First-principles data

r2SCAN + SOC gives holes in NaZnSiO₄H (No. 19) a thermoelectric power at 600 K and a carrier density of 1e+18 cm⁻³ of 788 μV K⁻¹, a thermoelectric power at 600 K and a carrier density of 1e+19 cm⁻³ of 589 μV K⁻¹, a thermoelectric power at 600 K and a carrier density of 1e+20 cm⁻³ of 392 μV K⁻¹ and a thermoelectric power at 600 K and a carrier density of 1e+21 cm⁻³ of 198 μV K⁻¹. HSE06 + SOC predicts that holes in LaSbO4 (P21/c) has a thermoelectric power at 600 K and a carrier density of 1e+18 cm⁻³ of 767 μV K⁻¹, a thermoelectric power at 600 K and a carrier density of 1e+19 cm⁻³ of 569 μV K⁻¹, a thermoelectric power at 600 K and a carrier density of 1e+20 cm⁻³ of 373 μV K⁻¹ and a thermoelectric power at 600 K and a carrier density of 1e+21 cm⁻³ of 194 μV K⁻¹. HSE06 + SOC gives conduction-band electrons in Ca₄BaSe₅ (No. 12) a thermoelectric power at 600 K and a carrier density of 1e+18 cm⁻³ of -580 μV K⁻¹, a thermoelectric power at 600 K and a carrier density of 1e+19 cm⁻³ of -382 μV K⁻¹, a thermoelectric power at 600 K and a carrier density of 1e+20 cm⁻³ of -195 μV K⁻¹ and a thermoelectric power at 600 K and a carrier density of 1e+21 cm⁻³ of -55 μV K⁻¹. r2SCAN + SOC predicts that electrons in PrBO3 (Pnma) has a thermoelectric power at 600 K and a carrier density of 1e+18 cm⁻³ of -738 μV K⁻¹, a thermoelectric power at 600 K and a carrier density of 1e+19 cm⁻³ of -539 μV K⁻¹, a thermoelectric power at 600 K and a carrier density of 1e+20 cm⁻³ of -342 μV K⁻¹ and a thermoelectric power at 600 K and a carrier density of 1e+21 cm⁻³ of -152 μV K⁻¹. r2SCAN + SOC gives holes in C₆H₄BaN₂O₅ (No. 2) a thermoelectric power at 600 K and a carrier density of 1e+18 cm⁻³ of 768 μV K⁻¹, a thermoelectric power at 600 K and a carrier density of 1e+19 cm⁻³ of 569 μV K⁻¹, a thermoelectric power at 600 K and a carrier density of 1e+20 cm⁻³ of 370 μV K⁻¹ and a thermoelectric power at 600 K and a carrier density of 1e+21 cm⁻³ of 168 μV K⁻¹. r2SCAN + SOC gives electrons in SrBi2O4 (R-3m) a thermoelectric power at 600 K and a carrier density of 1e+18 cm⁻³ of -764 μV K⁻¹, a thermoelectric power at 600 K and a carrier density of 1e+19 cm⁻³ of -566 μV K⁻¹, a thermoelectric power at 600 K and a carrier density of 1e+20 cm⁻³ of -367 μV K⁻¹ and a thermoelectric power at 600 K and a carrier density of 1e+21 cm⁻³ of -169 μV K⁻¹. HSE06 + SOC predicts that holes in tetragonal perovskite TiBaO₃ has a thermoelectric power at 600 K and a carrier density of 1e+18 cm⁻³ of 711 μV K⁻¹, a thermoelectric power at 600 K and a carrier density of 1e+19 cm⁻³ of 512 μV K⁻¹, a thermoelectric power at 600 K and a carrier density of 1e+20 cm⁻³ of 315 μV K⁻¹ and a thermoelectric power at 600 K and a carrier density of 1e+21 cm⁻³ of 126 μV K⁻¹. HSE06 + SOC predicts that holes in AuRbF₆ (No. 148) (remark: The holes are so heavy that they may hop rather than move in bands, which the calculation assumes) has a thermoelectric power at 600 K and a carrier density of 1e+18 cm⁻³ of 853 μV K⁻¹, a thermoelectric power at 600 K and a carrier density of 1e+19 cm⁻³ of 654 μV K⁻¹, a thermoelectric power at 600 K and a carrier density of 1e+20 cm⁻³ of 456 μV K⁻¹ and a thermoelectric power at 600 K and a carrier density of 1e+21 cm⁻³ of 253 μV K⁻¹. r2SCAN + SOC gives holes in PbRb₂Cl₆ (No. 225) a thermoelectric power at 600 K and a carrier density of 1e+18 cm⁻³ of 790 μV K⁻¹, a thermoelectric power at 600 K and a carrier density of 1e+19 cm⁻³ of 592 μV K⁻¹, a thermoelectric power at 600 K and a carrier density of 1e+20 cm⁻³ of 394 μV K⁻¹ and a thermoelectric power at 600 K and a carrier density of 1e+21 cm⁻³ of 197 μV K⁻¹. HSE06 + SOC predicts that holes in CuSbS₃ (No. 148) has a thermoelectric power at 600 K and a carrier density of 1e+18 cm⁻³ of 713 μV K⁻¹, a thermoelectric power at 600 K and a carrier density of 1e+19 cm⁻³ of 515 μV K⁻¹, a thermoelectric power at 600 K and a carrier density of 1e+20 cm⁻³ of 318 μV K⁻¹ and a thermoelectric power at 600 K and a carrier density of 1e+21 cm⁻³ of 125 μV K⁻¹. HSE06 + SOC predicts that holes in CuGaTeSe (I212121) has a thermoelectric power at 600 K and a carrier density of 1e+18 cm⁻³ of 553 μV K⁻¹, a thermoelectric power at 600 K and a carrier density of 1e+19 cm⁻³ of 358 μV K⁻¹, a thermoelectric power at 600 K and a carrier density of 1e+20 cm⁻³ of 184 μV K⁻¹ and a thermoelectric power at 600 K and a carrier density of 1e+21 cm⁻³ of 78 μV K⁻¹. HSE06 + SOC predicts that conduction-band electrons in GaSnO₄B (No. 62) has a thermoelectric power at 600 K and a carrier density of 1e+18 cm⁻³ of -730 μV K⁻¹, a thermoelectric power at 600 K and a carrier density of 1e+19 cm⁻³ of -531 μV K⁻¹, a thermoelectric power at 600 K and a carrier density of 1e+20 cm⁻³ of -333 μV K⁻¹ and a thermoelectric power at 600 K and a carrier density of 1e+21 cm⁻³ of -136 μV K⁻¹. HSE06 + SOC predicts that holes in SnGe₃S₄ (No. 6) has a thermoelectric power at 600 K and a carrier density of 1e+18 cm⁻³ of 666 μV K⁻¹, a thermoelectric power at 600 K and a carrier density of 1e+19 cm⁻³ of 468 μV K⁻¹, a thermoelectric power at 600 K and a carrier density of 1e+20 cm⁻³ of 275 μV K⁻¹ and a thermoelectric power at 600 K and a carrier density of 1e+21 cm⁻³ of 107 μV K⁻¹. r2SCAN + SOC predicts that holes in Pt₄SeS₃ (No. 115) (remark: The undoped crystal's own electrons and holes change the coefficient by 10 μV/K or more up to 10¹⁸ per cm³ at 600 K and up to 10¹⁹ at 900 K, and the second set's often at heavier doping and lower temperature too. Those values hang on the gap, and on giving electrons and holes the same relaxation time. r2SCAN usually makes a gap too narrow. HSE06 gives these bands a gap of 1.44 eV) has a thermoelectric power at 600 K and a carrier density of 1e+18 cm⁻³ of 422 μV K⁻¹, a thermoelectric power at 600 K and a carrier density of 1e+19 cm⁻³ of 474 μV K⁻¹, a thermoelectric power at 600 K and a carrier density of 1e+20 cm⁻³ of 297 μV K⁻¹ and a thermoelectric power at 600 K and a carrier density of 1e+21 cm⁻³ of 154 μV K⁻¹. HSE06 + SOC gives conduction-band electrons in Sn₂InBi₃Se₈ (No. 12) a thermoelectric power at 600 K and a carrier density of 1e+18 cm⁻³ of -103 μV K⁻¹, a thermoelectric power at 600 K and a carrier density of 1e+19 cm⁻³ of -120 μV K⁻¹ and a thermoelectric power at 600 K and a carrier density of 1e+20 cm⁻³ of -53 μV K⁻¹. r2SCAN + SOC gives conduction-band electrons in SnCs₂As₂ (No. 72) a thermoelectric power at 600 K and a carrier density of 1e+18 cm⁻³ of -738 μV K⁻¹, a thermoelectric power at 600 K and a carrier density of 1e+19 cm⁻³ of -540 μV K⁻¹, a thermoelectric power at 600 K and a carrier density of 1e+20 cm⁻³ of -342 μV K⁻¹ and a thermoelectric power at 600 K and a carrier density of 1e+21 cm⁻³ of -145 μV K⁻¹. HSE06 + SOC predicts that holes in TiGa₂O₅ (No. 15) has a thermoelectric power at 600 K and a carrier density of 1e+18 cm⁻³ of 788 μV K⁻¹, a thermoelectric power at 600 K and a carrier density of 1e+19 cm⁻³ of 590 μV K⁻¹, a thermoelectric power at 600 K and a carrier density of 1e+20 cm⁻³ of 392 μV K⁻¹ and a thermoelectric power at 600 K and a carrier density of 1e+21 cm⁻³ of 203 μV K⁻¹. r2SCAN + SOC gives electrons in KAl2(PO4)2F·4H2O (Pba2) a thermoelectric power at 600 K and a carrier density of 1e+18 cm⁻³ of -507 μV K⁻¹, a thermoelectric power at 600 K and a carrier density of 1e+19 cm⁻³ of -311 μV K⁻¹ and a thermoelectric power at 600 K and a carrier density of 1e+20 cm⁻³ of -134 μV K⁻¹. HSE06 + SOC predicts that conduction-band electrons in SnAlAgTe₄ (No. 82) has a thermoelectric power at 600 K and a carrier density of 1e+18 cm⁻³ of -470 μV K⁻¹, a thermoelectric power at 600 K and a carrier density of 1e+19 cm⁻³ of -276 μV K⁻¹, a thermoelectric power at 600 K and a carrier density of 1e+20 cm⁻³ of -118 μV K⁻¹ and a thermoelectric power at 600 K and a carrier density of 1e+21 cm⁻³ of -69 μV K⁻¹. HSE06 + SOC predicts that conduction-band electrons in Zr₃HfO₈ (No. 1) has a thermoelectric power at 600 K and a carrier density of 1e+18 cm⁻³ of -792 μV K⁻¹, a thermoelectric power at 600 K and a carrier density of 1e+19 cm⁻³ of -594 μV K⁻¹, a thermoelectric power at 600 K and a carrier density of 1e+20 cm⁻³ of -396 μV K⁻¹ and a thermoelectric power at 600 K and a carrier density of 1e+21 cm⁻³ of -208 μV K⁻¹. HSE06 + SOC gives conduction-band electrons in rock-salt BaTe a thermoelectric power at 600 K and a carrier density of 1e+18 cm⁻³ of -575 μV K⁻¹, a thermoelectric power at 600 K and a carrier density of 1e+19 cm⁻³ of -377 μV K⁻¹, a thermoelectric power at 600 K and a carrier density of 1e+20 cm⁻³ of -189 μV K⁻¹ and a thermoelectric power at 600 K and a carrier density of 1e+21 cm⁻³ of -57 μV K⁻¹. HSE06 + SOC predicts that holes in Cs₂SiP₂ (No. 72) has a thermoelectric power at 600 K and a carrier density of 1e+18 cm⁻³ of 595 μV K⁻¹, a thermoelectric power at 600 K and a carrier density of 1e+19 cm⁻³ of 398 μV K⁻¹, a thermoelectric power at 600 K and a carrier density of 1e+20 cm⁻³ of 212 μV K⁻¹ and a thermoelectric power at 600 K and a carrier density of 1e+21 cm⁻³ of 73 μV K⁻¹. HSE06 + SOC predicts that holes in Zr3O3N2 (Cmcm) has a thermoelectric power at 600 K and a carrier density of 1e+18 cm⁻³ of 765 μV K⁻¹, a thermoelectric power at 600 K and a carrier density of 1e+19 cm⁻³ of 566 μV K⁻¹, a thermoelectric power at 600 K and a carrier density of 1e+20 cm⁻³ of 370 μV K⁻¹ and a thermoelectric power at 600 K and a carrier density of 1e+21 cm⁻³ of 189 μV K⁻¹. HSE06 + SOC gives holes in AuInSnSe3 (Cmcm) a thermoelectric power at 600 K and a carrier density of 1e+18 cm⁻³ of 499 μV K⁻¹, a thermoelectric power at 600 K and a carrier density of 1e+19 cm⁻³ of 321 μV K⁻¹, a thermoelectric power at 600 K and a carrier density of 1e+20 cm⁻³ of 144 μV K⁻¹ and a thermoelectric power at 600 K and a carrier density of 1e+21 cm⁻³ of 35 μV K⁻¹.